1. gas-phase reaction Sn(SH)4 → Sn(SH)3 + SH: PBE0-D3(BJ) reactant Sn-S distance to the leaving group 2.394 angstrom, total Mayer-Wiberg bond order to the leaving ligand 0.89, relaxed force constant of the breaking bond 194 N/m, Q_Bader(L), L = leaving ligand, reactant geometry -0.41 e, electronic dissociation energy to unrelaxed fragments 294 kJ/mol